Y3CSb (Pm-3m, No. 221) | r2SCAN, from the optical spectrum | free-carrier plasma energy: 4.49 eV
niobium oxydichloride (NbOCl2) (Pmn21, No. 31) | r2SCAN | theoretical electronic band gap: 1.1 eV